Within transition-state theory on rev-vdW-DF2//r2SCAN+rVV10 (no better than guessing on published processes), the initial uptake of triisobutylaluminium with no inhibitor on clean W(110) vs. amorphous SiO2 with 4.1 OH/nm² (precursor partial pressure 10 Pa) (remark: this method missed its lab check on sticking probabilities; first steps on ideal surfaces, not a film's selectivity; one patch of a glass that a learned potential made; the slab has a lower form; this approach missed its lab check on selectivity; uptake on W(110) may be too high) is found to have an orders of magnitude by which uptake on W(110) is faster than on SiO2 at 150 °C of 0.0, an orders of magnitude by which uptake on W(110) is faster than on SiO2 at 250 °C of 0.0 and an orders of magnitude by which uptake on W(110) is faster than on SiO2 at 350 °C of 0.4.